Simulation summary

| Crystal | Symmetry | System | Functional | Remark | Result |
|---|---|---|---|---|---|
| monoclinic ordered Hf0.5Zr0.5O2 | Pc | nearest-neighbor V_{O}–V_{Zr} pair, atomically ordered alloy | r2SCAN | the host may rearrange around v_O–v_Zr(+1); the host may rearrange around v_O–v_Zr(0) | (+/0) donor level above the valence band 0.57 eV |
| rhombohedral CdAlSbS | R3m | point defect Pm_{Cd}, growth conditions most conducive to defect formation | r²SCAN+rVV10 with HSE06 band edges | - | formation energy for E_F in the middle of the band gap 1.32 eV |